First-principles data

Ti4VAl2C3 [R3m], Si substituting for C (site 2 of 3), 1 in 12 by HSE06 -> substitution energy 4.3 eV
cubic Fr2AgBiI6 [Fm-3m, no. 225], Ge at the Bi position, substitution level 1/4 by PET-MAD-S 1.6 (machine-learned potential) -> substitution energy 0.4 eV
Zr2WTi2C5 [R-3m], Si substituting for C (next to 6 Ti), 1 in 20 by r2SCAN+SOC (remark: doubtful: it includes the strain energy of another functional's geometry) -> substitution energy 2.9 eV
rhombohedral Ga2AlAs3 [R3, no. 146], Sn at the Al position (site 1 of 2), substitution level 1/8 by r2SCAN+D3(BJ)-ATM (remark: doubtful) -> substitution energy 2.0 eV
Be2Cd2Zn3S7 [Cm], In substituting for Cd (site 2 of 2), 1 in 6 by r2SCAN -> substitution energy 1.4 eV
orthorhombic TaW3S6Se2 [Pmm2, no. 25], Cl at the Se position, substitution level 1/4 by OFR2 (remark: doubtful: it includes the strain energy of another functional's geometry) -> substitution energy -0.7 eV
trigonal TaPt3Se8 [P-3m1, no. 164], P at the Se position (site 2 of 4), substitution level 1/24 by HSE06+D3(BJ) (remark: doubtful: it includes the strain energy of another functional's geometry) -> substitution energy 0.6 eV
orthorhombic ordered Cd0.25Zn0.75Se [Amm2, no. 38], Sb at the Se position (next to 2 Cd and 2 Zn), substitution level 1/16 by LDA (remark: doubtful: it includes the strain energy of another functional's geometry) -> substitution energy 2.5 eV
tetragonal Hf3Te2 [I4/mmm, no. 139], Re at the Hf position (10-fold site), substitution level 1/15 by r2SCAN (remark: doubtful: it includes the strain energy of another functional's geometry) -> substitution energy 0.6 eV
orthorhombic ordered CdS0.25Se0.25Te0.5 [Amm2, no. 38], I at the Se position, substitution level 1/4 by LDA (remark: doubtful: it includes the strain energy of another functional's geometry) -> substitution energy 0.5 eV
B11 TiAg, In at the Ti position, substitution level 1/16 by PET-MAD-S 1.6 (machine-learned potential) -> substitution energy 0.1 eV
monoclinic CrPO5 [Cc, no. 9], Mo at the Cr position, substitution level 1/4 by HSE06 (remark: doubtful: two programs disagree under PBEsol) -> substitution energy -1.8 eV